r2SCAN meta-GGA gives cubic NbNiCuZn in F-43m a Zn 3d orbital occupancy per atom of 9.9 and an occupied Zn 3d band center relative to the Fermi level of -7.23 eV.
r2SCAN meta-GGA predicts that orthorhombic Ti5Si2Sb2 in Cmce has a Ti 3d orbital occupancy per atom of 3.0, an occupied Ti 3d band center relative to the Fermi level of -1.81 eV, a Si 3p orbital occupancy per atom of 3.1, an occupied Si 3p band center relative to the Fermi level of -3.44 eV, a Sb 5s orbital occupancy per atom of 1.6 and an occupied Sb 5s band center relative to the Fermi level of -10.14 eV.
r²SCAN+rVV10 gives triclinic C16H17NO4S2 in P-1 a N 2p orbital occupancy per atom of 3.2, a normalized first moment of the occupied N 2p projected density of states about the VBM of -5.64 eV, a S 3p orbital occupancy per atom of 4.1 and a normalized first moment of the occupied S 3p projected density of states about the VBM of -2.22 eV.
r2SCAN meta-GGA gives LiAgHfCl6 in P-31c an Ag 4d orbital occupancy per atom of 9.9, a normalized first moment of the occupied Ag 4d projected density of states about the VBM of -1.41 eV, a Hf 5d orbital occupancy per atom of 2.4, a Cl 3p orbital occupancy per atom of 5.5 and a normalized first moment of the occupied Cl 3p projected density of states about the VBM of -2.47 eV.
r2SCAN meta-GGA gives hexagonal AuZn3 in P63/mmc an Au 5d orbital occupancy per atom of 9.8, an occupied Au 5d band center relative to the Fermi level of -5.44 eV, a Zn 3d orbital occupancy per atom of 10 and an occupied Zn 3d band center relative to the Fermi level of -7.98 eV.
r²SCAN+rVV10 gives trigonal W2MoSe2S4 in P3m1 a S 3p orbital occupancy per atom of 4.3 and a normalized first moment of the occupied S 3p projected density of states about the VBM of -4.13 eV.
r2SCAN meta-GGA predicts that tetragonal Sr2AcAlO5 in I4/mcm has an Al 3p orbital occupancy per atom of 0.6, a normalized first moment of the occupied Al 3p projected density of states about the VBM of -3.23 eV, an Ac 6d orbital occupancy per atom of 1.1, a normalized first moment of the occupied Ac 6d projected density of states about the VBM of -2.36 eV, an Ac 5f orbital occupancy per atom of 0.4 and a normalized first moment of the occupied Ac 5f projected density of states about the VBM of -1.93 eV.
r2SCAN meta-GGA predicts that Sc3Pd2In in P4/mmm has an In 5p orbital occupancy per atom of 2.5 and an occupied In 5p band center relative to the Fermi level of -2.53 eV.
r2SCAN meta-GGA gives orthorhombic ZrTa14Nb in Cmmm a Zr 4d orbital occupancy per atom of 3.2, an occupied Zr 4d band center relative to the Fermi level of -1.68 eV, a Ta 5d orbital occupancy per atom of 4.0, an occupied Ta 5d band center relative to the Fermi level of -1.68 eV, a Nb 4d orbital occupancy per atom of 4.4 and an occupied Nb 4d band center relative to the Fermi level of -1.63 eV.
r²SCAN+U predicts that cubic Ca2Fe2O7 in Fd-3m has a Fe 3d orbital occupancy per atom of 5.6, an occupied Fe 3d band center relative to the Fermi level of -5.98 eV, an O 2p orbital occupancy per atom of 5.0 and an occupied O 2p band center relative to the Fermi level of -2.48 eV.
r2SCAN meta-GGA predicts that hexagonal Pd6In2As in P-62m has an As 4s orbital occupancy per atom of 1.6, an occupied As 4s band center relative to the Fermi level of -12.05 eV, an As 4p orbital occupancy per atom of 3.4 and an occupied As 4p band center relative to the Fermi level of -4.94 eV.
r2SCAN meta-GGA predicts that LaRh2SnAs in P4/nmm has a Sn 5s orbital occupancy per atom of 1.3, an occupied Sn 5s band center relative to the Fermi level of -7.91 eV, a Sn 5p orbital occupancy per atom of 2.6, an occupied Sn 5p band center relative to the Fermi level of -2.96 eV, an As 4s orbital occupancy per atom of 1.5 and an occupied As 4s band center relative to the Fermi level of -11.74 eV.
r2SCAN meta-GGA predicts that Ca2PdAu in P4/mmm has a Pd 4d orbital occupancy per atom of 9.7, an occupied Pd 4d band center relative to the Fermi level of -2.76 eV, an Au 5d orbital occupancy per atom of 9.8 and an occupied Au 5d band center relative to the Fermi level of -4.80 eV.
r2SCAN meta-GGA predicts that triclinic KYHP3O10 in P-1 has a K 3p orbital occupancy per atom of 6.0, a normalized first moment of the occupied K 3p projected density of states about the VBM of -10.82 eV, an Y 4d orbital occupancy per atom of 1.1, a normalized first moment of the occupied Y 4d projected density of states about the VBM of -3.36 eV, a H 1s orbital occupancy per atom of 0.4 and a normalized first moment of the occupied H 1s projected density of states about the VBM of -7.24 eV.
r²SCAN+U predicts that monoclinic Bi2InCrO6 in P21/c has an In 5p orbital occupancy per atom of 0.7, a normalized first moment of the occupied In 5p projected density of states about the VBM of -4.81 eV, a Cr 3d orbital occupancy per atom of 4.1, a normalized first moment of the occupied Cr 3d projected density of states about the VBM of -2.44 eV, an O 2p orbital occupancy per atom of 5.0 and a normalized first moment of the occupied O 2p projected density of states about the VBM of -3.34 eV.
r2SCAN meta-GGA predicts that Hf3Pd4Zn4 in Immm has a Hf 5d orbital occupancy per atom of 3.2, an occupied Hf 5d band center relative to the Fermi level of -2.29 eV, a Pd 4d orbital occupancy per atom of 9.3, an occupied Pd 4d band center relative to the Fermi level of -3.54 eV, a Zn 3d orbital occupancy per atom of 10 and an occupied Zn 3d band center relative to the Fermi level of -7.46 eV.